DFT results

Formula & Space group & Case & Theory & Remark & Result \\
\hline
Rh₇Co₂ & P3̄1m, No. 162 & neutral rhodium vacancy (next to 2 Co and 10 Rh), supercell size: 27 atoms & r2SCAN+rVV10 & not the ground state & average DOS within approximately ±0.4 eV of the Fermi level 1.228 states/eV per atom; electron spin polarization in an energy window around E_F -10.29 %; total spin moment m_s of the cell 25.28 Bohr magnetons; maximum local spin moment 2.289 Bohr magnetons \\
Sc₃Hf₂ZrRu₃Ir₃ & Imm2, No. 44 & - & PBEsol & - & average DOS within approximately ±0.4 eV of the Fermi level 0.327 states/eV per atom; Hill-averaged shear modulus G_H 91.45 GPa; Young's modulus E in the Hill approximation 237.5 GPa; maximum phonon frequency at Γ (simulation cell) 292.2 cm⁻¹; formation energy referenced to the F4̄3m phases of ScZrRuIr and ScHfRuIr 0.451 meV/atom; Hill-averaged Poisson ratio 0.299 \\